compound  symmetry  method  result
SiS  Cmc21  GW (G0W0@r2SCAN)  theoretical least direct gap 1.26 eV; quasiparticle weight at valence top 0.75; quasiparticle weight at conduction bottom 0.76
RuNiKCl6  P312  HSE06  theoretical least direct gap 2.11 eV
Ba3La2UP6  C2/m  HSE06  theoretical least direct gap 1.14 eV; theoretical band gap with spin-orbit coupling 1.07 eV; theoretical least direct gap with spin-orbit coupling 1.14 eV
WMo3Se4S4  P3m1  HSE06  theoretical least direct gap 1.07 eV; theoretical band gap with spin-orbit coupling 0.90 eV; theoretical least direct gap with spin-orbit coupling 0.97 eV
Ag2CmO4  C2/c  r2SCAN  theoretical least direct gap 0.32 eV
Li6NBr3  Fm-3m  HSE06  theoretical least direct gap 3.51 eV; theoretical band gap with spin-orbit coupling 3.37 eV
C36H24N6O8S4Zn2  P-1  HSE06  theoretical least direct gap 3.84 eV; theoretical band gap with spin-orbit coupling 3.84 eV
CrRbTe2  R3m  HSE06  theoretical least direct gap 1.50 eV; theoretical band gap with spin-orbit coupling 0.50 eV
nickel metavanadate  Amm2  HSE06  theoretical least direct gap 3.34 eV
C10H11N3O3  P-1  r2SCAN+rVV10  theoretical least direct gap 2.50 eV
CaMg3C4O12  R32  r2SCAN  theoretical least direct gap 5.70 eV
FrYbCl3  Pm-3m  HSE06  theoretical least direct gap 2.90 eV; theoretical band gap with spin-orbit coupling 2.26 eV; theoretical least direct gap with spin-orbit coupling 2.26 eV
AuCdFrS2  Cmme  HSE06  theoretical least direct gap 3.21 eV; theoretical band gap with spin-orbit coupling 2.86 eV; theoretical least direct gap with spin-orbit coupling 3.04 eV
In2CaSrBr6  R3  HSE06  theoretical least direct gap 4.30 eV; theoretical band gap with spin-orbit coupling 4.16 eV
HgRb2BrCl3  Immm  HSE06  theoretical least direct gap 3.60 eV; theoretical band gap with spin-orbit coupling 2.08 eV; theoretical least direct gap with spin-orbit coupling 3.54 eV
Cu2Mg2Ba3P4  P-3m1  HSE06  theoretical least direct gap 1.30 eV; theoretical band gap with spin-orbit coupling 0.70 eV